First-principles data

* HfZr₂Se₆ [C2/m], +0.8% uniaxial strain along [100]: SevenNet-l3i5+D3(BJ) (machine-learned potential) energy relative to the unstrained cell 0.395 meV/atom, uniaxial stress, positive in tension 0.643 GPa
* wurtzite copper(I) iodide, +3% uniaxial strain along [0001]: AM05 energy relative to the unstrained cell 4.511 meV/atom
* CoCuAl₂ [P4/mmm], -3% uniaxial strain along [001]: MACE-MPA-0 (machine-learned potential) energy relative to the unstrained cell 4.133 meV/atom, uniaxial stress, positive in tension -3.815 GPa
* clinoenstatite (MgSiO3) [P21/c], +2.25% shear strain between [010] and [001]: PET-OMAD-S (machine-learned potential) energy relative to the unstrained cell 1.223 meV/atom, shear stress 1.679 GPa
* zinc-blende beryllium selenide, -3.6% uniaxial strain along [111]: PET-MAD-S 1.6+D3(BJ) (machine-learned potential) energy relative to the unstrained cell 11.87 meV/atom, uniaxial stress, positive in tension -6.319 GPa
* ordered Cd₀.₅Zn₀.₅Se₀.₅Te₀.₅ [P3m1], +3% biaxial strain in the (10-10) plane, other dimensions held: DFT-HSE06 (remark: doubtful: it includes the strain energy of another functional's geometry) energy relative to the unstrained cell 24.20 meV/atom
* MgZn₂O₃ [I4̄m2], -0.5% biaxial strain in the (100) plane: PET-MAD-S 1.6 (machine-learned potential) energy relative to the unstrained cell 0.446 meV/atom, mean in-plane stress, positive in tension -1.175 GPa
* 4H-germanium, +2.4% biaxial strain in the (0001) plane: DFT-PBE (remark: doubtful) energy relative to the unstrained cell 11.36 meV/atom
* GeBiSbTe₄ [C2/m], -0.8% biaxial strain in the (001) plane: MACE-MPA-0 (machine-learned potential) energy relative to the unstrained cell 0.623 meV/atom, mean in-plane stress, positive in tension -0.404 GPa
* HfZrTiSiO₈ [I4̄m2], +0.8% biaxial strain in the (001) plane: DFT-PBE energy relative to the unstrained cell 1.404 meV/atom, mean in-plane stress, positive in tension 2.657 GPa
* TiO₂ (titanium dioxide) [Pnma], +3% biaxial strain in the (010) plane: DFT-PBEsol energy relative to the unstrained cell 18.05 meV/atom, mean in-plane stress, positive in tension 5.891 GPa
* Mg3Sb2 [P-3m1], -1.5% biaxial strain in the (0001) plane: DFT-r2SCAN energy relative to the unstrained cell 4.285 meV/atom, mean in-plane stress, positive in tension -1.784 GPa
* ordered In₀.₅Ga₀.₅P [P3m1], -4.5% biaxial strain in the (0001) plane: DFT-PBEsol energy relative to the unstrained cell 49.35 meV/atom, mean in-plane stress, positive in tension -8.239 GPa
* MnVNP [Cc], +0.8% biaxial strain in the (001) plane: MACE-MPA-0 (machine-learned potential) energy relative to the unstrained cell 0.747 meV/atom, mean in-plane stress, positive in tension 1.344 GPa
* ordered Sr₀.₅Ca₀.₅Zr₀.₅Ti₀.₅O₃ [I4̄], +2% uniaxial strain along [100], other dimensions held: DFT (LDA) energy relative to the unstrained cell 4.104 meV/atom, uniaxial stress, positive in tension 5.344 GPa
* Cr3Si-type trimolybdenum silicide, -1% biaxial strain in the (110) plane: DFT-PBE energy relative to the unstrained cell 4.235 meV/atom, mean in-plane stress, positive in tension -4.563 GPa
* L12 Ni₃Pt [Pm3̄m], +0.75% biaxial strain in the (001) plane: PET-OMat-S (machine-learned potential) energy relative to the unstrained cell 1.057 meV/atom, mean in-plane stress, positive in tension 1.834 GPa
* YSc₅N₆ [Pmmm], -3% biaxial strain in the (001) plane, other dimensions held: DFT-r2SCAN energy relative to the unstrained cell 37.93 meV/atom, mean in-plane stress, positive in tension -17.53 GPa
* ordered W₀.₇₅Mo₀.₂₅S₂ [Imm2], +3% shear strain between [001] and [010]: PBE+D3(BJ) energy relative to the unstrained cell 1.022 meV/atom, shear stress 0.605 GPa
* AlAs (aluminum arsenide), -3% biaxial strain in the (001) plane: PET-OMat-S (machine-learned potential) energy relative to the unstrained cell 15.19 meV/atom, mean in-plane stress, positive in tension -3.532 GPa
* TaTi₃Si₄ [Pmmm], +1% uniaxial strain along [001]: PET-OMat-S (machine-learned potential) energy relative to the unstrained cell 0.826 meV/atom, uniaxial stress, positive in tension 1.713 GPa
* MgCdZnO₃ [Cm], +1% biaxial strain in the (001) plane: MACE-MPA-0 (machine-learned potential) energy relative to the unstrained cell 1.053 meV/atom, mean in-plane stress, positive in tension 1.219 GPa
* Sc₂PCl₃ [P4/mmm], +3% uniaxial strain along [110]: PET-MAD-S 1.6 (machine-learned potential) energy relative to the unstrained cell 6.897 meV/atom, uniaxial stress, positive in tension 3.179 GPa
* Ti₂N₂O [Cmc2₁], -3% uniaxial strain along [100]: vdW-DF energy relative to the unstrained cell 4.769 meV/atom, uniaxial stress, positive in tension -2.920 GPa
* LaNi₂Si₃ [P6/mmm], +2.4% biaxial strain in the (0001) plane, other dimensions held: PET-OMAD-S (machine-learned potential) energy relative to the unstrained cell 14.27 meV/atom, mean in-plane stress, positive in tension 6.094 GPa
* Bi₂Te₃ (bismuth telluride) [R3̄m], -2.25% biaxial strain in the (0001) plane, other dimensions held: PET-OMAD-S+D3(BJ) (machine-learned potential) energy relative to the unstrained cell 9.526 meV/atom, mean in-plane stress, positive in tension -2.302 GPa
* Ba₃ZrTi₂O₉ [Cmm2], +1.6% biaxial strain in the (100) plane, other dimensions held: rigid-ion Morse (force field) (remark: doubtful) energy relative to the unstrained cell 8.296 meV/atom, mean in-plane stress, positive in tension 5.945 GPa
* PdAuSn₂ [P3̄m1], +2% uniaxial strain along [0001], other dimensions held: CHGNet 0.3.0 (machine-learned potential) energy relative to the unstrained cell 2.625 meV/atom, uniaxial stress, positive in tension 1.766 GPa
* antiperovskite Gd₃AlC, -0.5% biaxial strain in the (001) plane: CHGNet 0.3.0 (machine-learned potential) energy relative to the unstrained cell 0.404 meV/atom, mean in-plane stress, positive in tension -0.502 GPa
* ordered Mg₀.₅Cd₀.₅S [P3m1], +1.5% uniaxial strain along [11-20]: PBE+D4 energy relative to the unstrained cell 0.724 meV/atom, uniaxial stress, positive in tension 0.695 GPa
* rutile germanium dioxide, +1.5% biaxial strain in the (001) plane: rigid-ion Morse (force field) energy relative to the unstrained cell 6.229 meV/atom, mean in-plane stress, positive in tension 6.813 GPa
* W₂MoS₆, sheet, -0.5% biaxial strain in its plane: GFN1-xTB (tight binding) energy relative to the unstrained cell 0.604 meV/atom, mean in-plane stress, positive in tension -0.656 N/m